According to B2GP-PLYP-D3(BJ)//ωB97X-D3(BJ), the gas-phase dissociative electron attachment e⁻ + MoO2Cl(OEt) → MoO2Cl⁻ + OEt (remark: not checked against measurements; a ground state's spin is unsure; a structure keeps a stray imaginary mode) has a thermodynamic threshold energy at 0 K of 2.11 eV.
At the DFT-LDA level, the 8-formula-unit anatase TiO2 supercell with 1 Hf substituted for Ti ((101) film at +2% biaxial strain, space group P1, the ideal anatase cell's axes, single domain at 0 K and fixed strain) (remark: the same calculation in r2SCAN+rVV10 missed its lab check; the cell is polar, so this may be a frozen ferroelectric's response) shows a secant permittivity along the film normal between ±1 MV/cm of 44.8, an induced OOP polarization at 1 MV/cm (dielectrically stiffer sense) of 3.83 μC cm⁻² and a stored energy density at an out-of-plane field of 1 MV/cm in the stiffer direction of 1.90 J/cm³.
At the LDA + Kubo-Greenwood on PBEsol geometries level, randomly located oxygen interstitial defects (O_i) in cobalt disilicide (Fm-3m) (5.8 per 100 lattice sites, atoms at rest, averaged over directions) (remark: not checked against measurements; not fully relaxed) shows a residual (zero-temperature) resistivity of 58.7 uOhm cm and a residual electrical resistivity normalized by defect concentration of 10 μΩ cm per % of sites.
According to r2SCAN with semicore states, an In atom (bonded to 6 O at 2.08 to 2.35 Å) in InGaZnO4 (amorphous, quench rate = 270 K/ps) (defect-free, quenched sample 2) (remark: such values missed their lab check, which had only other elements; a learned potential made the glass) has a quadrupole coupling constant C_Q of ¹¹⁵In of 121 MHz.
At the rev-vdW-DF2//r2SCAN+rVV10 level, the reaction Hf* + F* + SiCl4(g) → HfCl* + SiFCl3(g) at a top Hf atom (originally bonded to 6 F) on HfF4 (amorphous) (1.39 nm² cell) (remark: not checked against measurements; one site of one small amorphous model) shows a ΔE of ligand uptake of -0.26 eV.
According to transition-state theory on optB88-vdW//r2SCAN+rVV10, the reaction [C4H10O3P]H* + Hf(MeCp)2Me(OMe) → [C4H10O3P]Hf(MeCp)2(OMe)* + CH4 (Hf(MeCp)2Me(OMe) = methoxo(methyl)bis(methylcyclopentadienyl)hafnium) at a full inhibitor layer of butylphosphonic acid (bound by BuPO3H2 → PC4H10O3* + ½ H2; 5.7 per nm²) on pristine Ru(0001) (1.57 nm² cell, gas at 10 Pa) (remark: not checked against measurements; from a constrained structure, not a true saddle; its electronic state is in doubt; the final products' energy is unknown; the reference layer relaxed to a lower form; with estimated vibrations) has a log10 of the net rate per site in s⁻¹ at 150 °C, ignoring competing reactions of -70.6, a log10 of the net rate per site in s⁻¹ at 250 °C, ignoring competing reactions of -58.0 and a log10 of the net rate per site in s⁻¹ at 350 °C, ignoring competing reactions of -49.4.
At the scalar-relativistic PBE0 level, the C + Al system (two neutral atoms in free space) (lowest electronic state found, head-on collision, by centre-of-mass energy) (remark: not checked against measurements) shows a distance of closest approach at 1 eV of 1.413 Å, a distance of closest approach at 3 eV of 1.338 Å, a distance of closest approach at 10 eV of 1.180 Å, a distance of closest approach at 30 eV of 0.938 Å, a distance of closest approach at 100 eV of 0.656 Å and a distance of closest approach at 300 eV of 0.4576 Å.
According to PBE0-D3(BJ)/SMD//B3LYP-D4, the aqueous cleavage of the Ge-Ge bond of GeH2(GeH3)-GeH3 (a cluster model of germanium) by water (helped by F⁻) (3 further explicit waters, etchant at 1 mol/L, direct path with no adduct) (remark: this method missed its lab check; no saddle was found, so a constrained structure stands in for it) has a relative Gibbs free energy of transition state 1 at 25 °C (Ge–O bond making, Ge–Ge bond breaking and H transfer, separated reactants = 0) of 148.5 kJ mol⁻¹.
At the LDA on r2SCAN+rVV10 geometries level, an unsupported 8-cation-layer Hf0.5Zr0.5O2 (110) slab cleaved from the monoclinic P21/c phase (Hf and Zr in alternate planes, with 3 × (O replaced by NH) on each face per 38 Å² cell) (remark: not checked against measurements; sensitive to the arrangement of H) shows an absolute difference in E_vac between the top and bottom surfaces of 0.00 eV.
At the r²SCAN level, Ti solute atom at an Hf lattice site near the I2 SF on (0001) of hafnium (P63/mmc) (remark: not checked against measurements) shows an E_seg at the site nearest the fault plane, negative for binding of 0.023 eV and a segregation energy at the lowest-energy site near the fault (negative = bound) of -0.020 eV.
At the r2SCAN+rVV10 level, the etch step HF(g) → F (on 1 Al) + H (on 1 O) (HF splitting its H-F bond, starting over Al and O) on amorphous Al2O3 slab with an areal density of 7.2 OH per nm² (1.11 nm² cell) (remark: not checked against measurements; no saddle was found; one patch of a glass that a learned potential made; the barrier from the intact adsorbed state is unknown; the surface is metastable, as it has a lower form) shows an E_TS − E_IS of 0.00 eV.
At the HSE06+rVV10 on r2SCAN+rVV10 geometries level, one Ti atom on free-standing monolayer graphene with a pore from four removed atoms (one C and its three nearest neighbours) edged by 6 atoms each bearing one H (remark: not checked against measurements; leaving the opening costs more) shows a penetration barrier through the sheet from the landing site of 0.11 eV and a ΔE‡ for passage through the sheet from the most stable site of 0.21 eV.
According to rev-vdW-DF2, SF6 adsorbed on TiN(111), with a full layer of O in the places of the next N, and H on one O in three (coverage 1.08 per nm², intact) (remark: not checked against measurements; an idealized termination; at best metastable, as a reacted form is lower in r2SCAN+rVV10) has an E_slab+ads − E_slab − E_ads,free of -0.22 eV.
According to r²SCAN, interfacial B in the Ir(111)/Ti-TiN(111) coincidence interface (Ti-terminated TiN) (one solute atom per 1.02 nm², matched at 16:13 surface cells, rotated by 13.9°, TiN strained by 0.8% and 0.8%) (remark: this method missed its lab check; an idealized interface, with no sites tried inside the TiN; the conductor would break within itself first) has an effect of solute on work of separation, per solute atom, Rice-Wang (positive = cohesion-enhancing, negative = embrittling), TiN-side fracture surface carrying the solute of 0.73 eV and a W_sep(segregated) − W_sep(clean) per unit area, solute on the TiN fracture surface of 0.11 J m⁻².
According to ωB97M-V//ωB97X-D3(BJ), I atom loss from gas-phase GeCl2I⁻ to give GeCl2⁻ (remark: not checked against measurements) has a reaction energy for dissociation at 0 K of 3.08 eV.
At the CCSD(T)//ωB97X-D3(BJ) level, the gas-phase dissociation InMe(PH3) → InMe + PH3 (remark: not checked against measurements) shows a D_0 of 0.12 eV.